DFT results

1. hexagonal Sc10In3Te3 (P-62m, No. 189), neutral Sc_In, simulation box of 32 atoms: r²SCAN density of states within about 0.4 eV of the Fermi level 0.871 states/eV per atom
2. trigonal Ta4IrRuAl6 (P-3m1, No. 164): BEEF-vdW density of states within about 0.4 eV of the Fermi level 0.606 states/eV per atom
3. orthorhombic In2Au4BiSb (Amm2, No. 38): rMS-RPBEl density of states within about 0.4 eV of the Fermi level 0.382 states/eV per atom
4. tetragonal Cu2SiTe4 (I-42m, No. 121), neutral Vac_Si, simulation box of 35 atoms: PBEsol density of states within about 0.4 eV of the Fermi level 0.603 states/eV per atom
5. orthorhombic HfTiCrSi2 (Cmmm, No. 65): r²SCAN density of states within about 0.4 eV of the Fermi level 0.489 states/eV per atom, highest zone-centre vibration of the computed cell 509.8 cm⁻¹
6. tetragonal Ca2ScAg3 (P4/mmm, No. 123), neutral Sc_i, simulation box of 24 atoms: r2SCAN+D3(BJ) density of states within about 0.4 eV of the Fermi level 0.679 states/eV per atom
7. tetragonal Hf5MoSi4 (P4/m, No. 83), neutral Mo_i, simulation box of 30 atoms: r2SCAN+SOC density of states within about 0.4 eV of the Fermi level 0.426 states/eV per atom
8. HfPd2Au (P4/mmm), neutral Hf-on-Au antisite, 32-atom cell: r²SCAN density of states within about 0.4 eV of the Fermi level 0.407 states/eV per atom
9. tetragonal SrLaIr4Ge4 (P4/mmm, No. 123), neutral Ir_Ge (site 1 of 2), simulation box of 30 atoms: PBEsol density of states within about 0.4 eV of the Fermi level 0.410 states/eV per atom
10. TiIr5 (Cmmm): MS-B86bl density of states within about 0.4 eV of the Fermi level 0.805 states/eV per atom
11. tetragonal Sc4AgZn5 (P4/mmm, No. 123), neutral H_i, simulation box of 40 atoms: vdW-DF3-opt2 density of states within about 0.4 eV of the Fermi level 0.663 states/eV per atom
12. trigonal HfMoAs (P31m, No. 157), Sn_As (9-fold site), 1/9 substitution: r2SCAN+SOC density of states within about 0.4 eV of the Fermi level 0.495 states/eV per atom
13. monoclinic CaY2HfP4 (P2/m, No. 10), neutral Vac_Ca, simulation box of 32 atoms: HSE06 density of states within about 0.4 eV of the Fermi level 0.230 states/eV per atom
14. orthorhombic ScHf2NiCu2Al3 (Amm2, No. 38), neutral Vac_Sc, simulation box of 36 atoms: MS-B86bl density of states within about 0.4 eV of the Fermi level 0.635 states/eV per atom
15. monoclinic Mg8Au2Cu4AlGa (P2/m, No. 10): HSE06 density of states within about 0.4 eV of the Fermi level 0.252 states/eV per atom
16. tetragonal AgAl2Te4 (P-42m, No. 111), neutral N_i, simulation box of 28 atoms: HSE03 density of states within about 0.4 eV of the Fermi level 0.325 states/eV per atom
17. cubic TaTi3C4 (Pm-3m, No. 221), neutral C_i, simulation box of 32 atoms: PBEsol density of states within about 0.4 eV of the Fermi level 0.256 states/eV per atom
18. tetragonal Ti2Ni2Cu2InAl (P-4m2, No. 115), Ta_Ti (14-fold site), 1/8 substitution: BEEF-vdW density of states within about 0.4 eV of the Fermi level 0.475 states/eV per atom
19. tetragonal HfTi5Nb2N8 (I4/mmm, No. 139): WC density of states within about 0.4 eV of the Fermi level 0.452 states/eV per atom
20. Ta3V2N5 (P-6m2), neutral N vacancy (site 3 of 3), 40-atom cell: HSE06 density of states within about 0.4 eV of the Fermi level 0.131 states/eV per atom
21. trigonal Co2AlSi2 (P-3m1, No. 164): vdW-DF2 density of states within about 0.4 eV of the Fermi level 0.387 states/eV per atom
22. CaB2NbO6 (R-3), neutral Li interstitial, 40-atom cell: rev-vdW-DF2 density of states within about 0.4 eV of the Fermi level 0.638 states/eV per atom
23. WMoCuAl9 (P312): r²SCAN density of states within about 0.4 eV of the Fermi level 0.453 states/eV per atom
24. Y4AsSb3 (Cmmm), Sn substituting for As, 1 in 4: LDA density of states within about 0.4 eV of the Fermi level 0.226 states/eV per atom